Calculated properties

[r²SCAN+U] rhombohedral Ca2CdNpO6 in R3: Bader volume averaged over Ca sites = 12.3 Å^3, Bader volume averaged over Cd sites = 14.7 Å^3, Bader volume averaged over Np sites = 14.1 Å^3, Bader volume averaged over O sites = 14.9 Å^3
[DFT-r2SCAN] tetragonal SrPdAuGa2 in P4/nmm: Bader volume averaged over Sr sites = 18.6 Å^3, Bader volume averaged over Pd sites = 24.7 Å^3, Bader volume averaged over Au sites = 25.2 Å^3, Bader volume averaged over Ga sites = 17.5 Å^3
[r²SCAN+rVV10] C6H10N2O4 in Ibam: Bader volume averaged over C sites = 8.4 Å^3, Bader volume averaged over H sites = 3.0 Å^3, Bader volume averaged over O sites = 15.2 Å^3, Bader volume averaged over N sites = 14.4 Å^3
[DFT-r2SCAN] tetragonal Ru2TaSn in I4/mmm: Bader volume averaged over Ru sites = 17.6 Å^3, Bader volume averaged over Ta sites = 13.4 Å^3, Bader volume averaged over Sn sites = 15.7 Å^3